DFT results

Na2FeSe2 (#72) | r²SCAN | field gradient Vzz (Se) -6.20 ×10²¹ V/m² | field gradient's asymmetry (Se) 0.51
Y2MgRu (#62) | r²SCAN | field gradient Vzz (Ru) -7.80 ×10²¹ V/m² | field gradient's asymmetry (Ru) 0.03 | quadrupole coupling size (Ru) 86.8 MHz | highest NQR line (Ru) 26.0 MHz
La2NiCuC (#123) | r²SCAN | field gradient Vzz (La) -30.8 ×10²¹ V/m² | field gradient's asymmetry (La) 0.13 | quadrupole coupling size (La) 153 MHz | highest NQR line (La) 32.8 MHz | field gradient Vzz (Ni) -6.26 ×10²¹ V/m² | field gradient's asymmetry (Ni) 0.00
Rb5LiSb2 (P63/mmc) | r2SCAN+rVV10 | field gradient Vzz (Li) -0.36 ×10²¹ V/m² | field gradient's asymmetry (Li) 0.00 | quadrupole coupling size (Li) 0.352 MHz | highest NQR line (Li) 0.176 MHz | field gradient Vzz (Sb) -1.40 ×10²¹ V/m² | field gradient's asymmetry (Sb) 0.00